Calculated properties

r2SCAN run on low quartz (SiO2), Ir atom occupying a Si lattice site (IrSi), net spin 0 μB at charge +1 and 1 μB at charge 0, in a metastable form at charge 0 (remark: such barriers missed their lab check, and real ones can be far lower) finished: classical capture barrier from the configuration-coordinate curves (hole capture at charge 0) = 0.16 eV, Marcus capture barrier (hole capture at charge 0) = 0.07 eV
r2SCAN+rVV10 run on lone tin atom on a free-standing one-layer 1T-HfS2 membrane with one missing S atom in the top face (remark: not checked against measurements; assumes that the spin changes freely) finished: barrier to pass through the sheet from where it lands (from above) = 3.95 eV, barrier to pass through the sheet from where it lands (from below) = 2.59 eV
PBEsol run on CoSi2(112) surface, fluorite structure, unreconstructed, terrace ending in a whole Si-Co-Si layer, vicinal to (111), third lowest-energy edge termination in PBEsol at midway chemical potentials, whose least coordinated atom is Co with 4 neighbours, with 1 fewer Si atom per period than the crystal and its terraces would have (remark: not checked against measurements) finished: surface energy (chemical potentials midway between the pure elements' limits) = 2.36 J/m²
CCSD(T)//PBE0-D3(BJ) run on gas-phase reaction ZrCl3(NEt2) → ZrHCl3 + EtN=CHMe (remark: not checked against measurements; the saddle lies below the separated products) finished: activation enthalpy at 298 K (one step) = 170.3 kJ/mol
r2SCAN-D4//ωB97X-D3(BJ) run on gas-phase dissociative ionization e⁻ + GaH(NMe2)2 → Ga(NMe2)2⁺ + H + 2 e⁻ (remark: not checked against measurements) finished: thermochemical threshold energy at 0 K = 9.66 eV
HSE06 ΔSCF on r2SCAN geometries run on amorphous In-Ga mixed oxide with a molar In-to-Ga ratio of 1:5, In atom (with a share of the trapped electrons; neighbours O at 2.23, 2.43, 2.44 and 2.44 Å; nearest metal Ga at 3.04 Å; 2.01 Å from the defect) at an O vacancy holding one H (charge -1; as H on metal; the missing O was bonded to 1 In and 2 Ga; nearest metals Ga at 1.9 Å, In at 2.0 Å, Ga at 2.4 Å, Ga at 3.4 Å and Ga at 3.6 Å) (remark: not checked against measurements; a learned potential made the glass; metals trap two of the electrons, and in HSE06 such forms are almost never as stable as charge +1; without the cell's charged background, about 0.2 eV higher per unit of positive charge) finished: core-level In 3d binding-energy shift (relative to its element's mean in the defect-free film) = -0.70 eV
harmonic transition-state theory on rev-vdW-DF2 run on HCHO* dissociation to HCO* + H* on Si-terminated PtSi(011) (cell axes ordered b < a < c) (remark: this method missed its lab check on barriers) finished: log10 of the forward rate constant in s⁻¹ (200 °C) = -0.7, log10 of the forward rate constant in s⁻¹ (300 °C) = 1.7, log10 of the forward rate constant in s⁻¹ (400 °C) = 3.4, log10 of the backward rate constant in s⁻¹ (300 °C, per site at unit coverages) = 5.3, log10 of the reaction probability per collision from the gas (300 °C) = 0.0
ωB97M-V//ωB97X-D3(BJ) run on dissociation of gaseous ZnCl(OH)⁻ into ZnCl and OH⁻ (remark: not checked against measurements) finished: dissociation energy at 0 K = 3.09 eV
transition-state theory on optB88-vdW//r2SCAN+rVV10 run on bare (110) face of molybdenum, reaction Mo(MeCp)(CO)2(NO) → O* + C8H7MoNO2* (Mo(MeCp)(CO)2(NO) = dicarbonyl(methylcyclopentadienyl)(nitrosyl)molybdenum), 1.12 nm² cell, gas at 10 Pa (remark: r2SCAN+rVV10 missed its lab check on sticking probabilities; the adsorbed molecule has a nearly broken bond) finished: log10 of the net rate per site in s⁻¹, ignoring competing reactions (150 °C) = 4.2, log10 of the net rate per site in s⁻¹, ignoring competing reactions (250 °C) = 4.2, log10 of the net rate per site in s⁻¹, ignoring competing reactions (350 °C) = 4.1, log10 of the net rate per site in s⁻¹, ignoring competing reactions (450 °C) = 4.1
B2GP-PLYP-D3(BJ)//ωB97X-D3(BJ) run on gas-phase ion-pair formation e⁻ + Si(nPr)F2 → Si(nPr)F⁺ + F⁻ + e⁻ (remark: not checked against measurements) finished: thermochemical threshold energy at 0 K = 10.09 eV
ωB97M-V//ωB97X-D3(BJ) run on the gas-phase ion-pair formation e⁻ + MgH(NEtMe) → MgH⁻ + NEtMe⁺ (rearranged) + e⁻ (remark: not checked against measurements) finished: thermochemical threshold energy at 0 K = 7.37 eV
r2SCAN run on Sc,V-codoped polar orthorhombic ZrO2 (Pca2₁) with 3.12% Sc and 3.12% V on the cation sites, stress-free, one quasi-random Zr30ScVO64 cell (remark: not checked against measurements) finished: Hill bulk modulus = 188 GPa, Hill shear modulus = 96 GPa